Calculated properties

diffusion of Ag within the plane of the Σ3 (112)/[1-10] symmetric tilt GB of FCC Rh by RPBE (remark: the same calculation in r2SCAN missed its lab check) => migration barrier of the pair of substitutional Ag and a vacancy on Rh sites (along [1-10]) 1.17 eV, migration barrier of the pair of substitutional Ag and a vacancy on Rh sites (along [11-1]) 1.38 eV, migration barrier of the Ag interstitial or interstitialcy (along [1-10]) 1.00 eV, migration barrier of the Ag interstitial or interstitialcy (along [11-1]) 1.05 eV